Calculated properties

Q: What does DFT (LDA) give for double perovskite Ba2CaIrO6?
A: The reflectivity at 58.4 nm (TDDFT) is 17.5 %, the reflectivity at 30.4 nm (TDDFT) is 1.75 %, the 1/α at 58.4 nm (TDDFT) is 4.7 nm and the 1/α at 30.4 nm (TDDFT) is 19.3 nm.

Q: What does DFT-r2SCAN give for ZrTi2N4 (Cmcm)?
A: The net spin moment is 0.00 Bohr magnetons per atom.

Q: What does r2SCAN with the coupling to phonons give for Cu2TiAl (Fm-3m)?
A: The Sommerfeld coefficient γ (r2SCAN, SOC-corrected where applicable) is 4.86 mJ/(mol K²).

Q: What does r2SCAN+rVV10 give for NbICl3 (Immm)?
A: The shear modulus is 8 GPa and the Young's modulus E is 21 GPa.

Task: estimate the r2SCAN+rVV10 result for KNd3Te4 (P63/mmc).
Answer: shear modulus 18 GPa and Young's modulus E 48 GPa

Task: estimate the r2SCAN+rVV10 result for RbPbAsO4 (P21/m).
Answer: compression modulus 19 GPa

Q: What does DFT-r2SCAN give for Ti3TaCo8 (R3m)?
A: The net spin moment is 0.72 Bohr magnetons per atom.

Q: What does DFT-HSE06 give for BiScTe3 (P2/m)?
A: The calculated minimum direct band gap is 1.34 eV.

Task: estimate the r2SCAN+rVV10 result for the (101) surface of BaRhPb (Pnma).
Answer: WF 2.42 eV

Q: What does r2SCAN+rVV10, for the best-conducting or the mean polarisation give for Ru5Ir (P-62m)?
A: The lowest plasmon resonance energy (max-conductivity or avg. polarization) is 10.33 eV.

Task: estimate the DFT-r2SCAN result for BaMn2O4 (Pbcn).
Answer: largest local moment 3.11 μB, magnetisation μ0M 0.00 T and energy gain of the FM state over the most stable alternative spin configuration -119 meV per magnetic atom

Q: What does r2SCAN+U give for La2NiZrO6 (P21/c)?
A: The V/N is 13.2 Å³/atom.